We ran transition-state theory on r2SCAN+rVV10 on the reaction [C2H3O2]* + Ru(EtCp)(NC4H4) → EtCp* + [C2H3O2]Ru(NC4H4)* (Ru(EtCp)(NC4H4) = (ethylcyclopentadienyl)(pyrrolyl)ruthenium) at a full inhibitor layer of acetic acid (bound by AcOH → C2H3O2* + ½ H2; 5.6 per nm²) on clean TiN(100) surface (1.78 nm² cell, gas at 10 Pa) (remark: not checked against measurements; from a constrained structure, not a true saddle; its electronic state is in doubt; the final products' energy is unknown; with estimated vibrations) and found that its base-10 logarithm of the per-site net rate in s⁻¹ at 150 °C, assuming no competing reactions is -55.1, its base-10 logarithm of the per-site net rate in s⁻¹ at 250 °C, assuming no competing reactions is -44.8 and its base-10 logarithm of the per-site net rate in s⁻¹ at 350 °C, assuming no competing reactions is -37.7. When (cyclopentadienyl)tris(dimethylamido)zirconium adsorbed on a full inhibitor layer of (dimethylamino)trimethylsilane (bound by SiMe3(NMe2) + H* → SiC3H9* + C2H7N; 2.5 per nm²) on amorphous HfO2 surface bearing 6.7 OH groups per nm² (1.19 nm² cell, gas at 10 Pa) is calculated with transition-state theory on rev-vdW-DF2//r2SCAN+rVV10 (remark: not checked against measurements; one patch of a glass that a learned potential made; with estimated vibrations), the log10 θ_mol,eq (fractional, non-reactive) at 250 °C is -9.5. When TiBr4 adsorbed on a full inhibitor layer of butanethiol (bound by BuSH → C4H9S* + ½ H2; 6.1 per nm²), less one molecule per cell, on bare Cu(111) (1.48 nm² cell) is calculated with transition-state theory on r2SCAN+rVV10 (remark: not checked against measurements; with estimated vibrations), the Arrhenius activation energy E_a,des for desorption of the intact molecule, T = 400 °C is 0.72 eV, the log10 of the pre-exponential for desorption of the adsorbed molecule without reaction, in s⁻¹, at 400 °C is 16.8, the log10(k_des/s⁻¹) for molecular desorption at 250 °C is 9.8, the log10(k_des/s⁻¹) for molecular desorption at 400 °C is 11.4 and the log10(k_des/s⁻¹) for molecular desorption at 550 °C is 12.4. We ran r2SCAN+rVV10 on bis(ethylcyclopentadienyl)ruthenium adsorbed on a full inhibitor layer of octylphosphonic acid (bound by OctPO3H2 + OH* → PC8H18O3* + H2O; 4.1 per nm²) on amorphous SiO2 surface bearing 4.1 OH groups per nm² (1.45 nm² cell) (remark: not checked against measurements; one patch of a glass that a learned potential made; the slab has a lower form) and found that its adsorption energy for molecular (undissociated) adsorption, negative if favourable is -0.62 eV. We ran transition-state theory on r2SCAN+rVV10 on the reaction C5H7N2* + H2 → IMe + H* at a full inhibitor layer of 1,3-dimethylimidazol-2-ylidene (bound by IMe → C5H7N2* + ½ H2; 3.4 per nm²) on bare W(110) (1.48 nm² cell, gas at 10 Pa) (remark: this method missed its lab check on layers' densities and losses) and found that its −k_B d ln k_des/d(1/T) of the gaseous product at 250 °C is 1.89 eV, its log10(A_des / s⁻¹) for the gaseous product at 250 °C is 18.9 and its common logarithm of k_des in s⁻¹ for the volatile product at 250 °C is 0.7. We ran transition-state theory on optB88-vdW//r2SCAN+rVV10 on the reaction [C3H4F3S]* + Hf(NMe2)4 → NMe2* + [C3H4F3S]Hf(NMe2)3 (Hf(NMe2)4 = tetrakis(dimethylamido)hafnium) at a full inhibitor layer of CF3C2H4SH (bound by CF3C2H4SH → C3H4SF3* + ½ H2; 5.7 per nm²) on bare ruthenium(0001) (1.57 nm² cell, gas at 10 Pa) (remark: not checked against measurements; a surface atom is drawn up, over an unknown barrier; an inhibitor lifts off the surface, over an unknown barrier; from a constrained structure, not a true saddle; the final products' energy is unknown; with estimated vibrations) and found that its base-10 logarithm of the per-site net rate in s⁻¹ at 150 °C, assuming no competing reactions is -91.0, its base-10 logarithm of the per-site net rate in s⁻¹ at 250 °C, assuming no competing reactions is -74.9 and its base-10 logarithm of the per-site net rate in s⁻¹ at 350 °C, assuming no competing reactions is -63.9.